First-principles data

crystal & symmetry & system & method & DOS within ~0.2 eV of EF [states/eV per atom] \\
\hline
Hf-Pt-Zn compound Hf4PtZn & C2/m & constrained to the Hf4PtCd lattice & DFT-LDA & 0.663 \\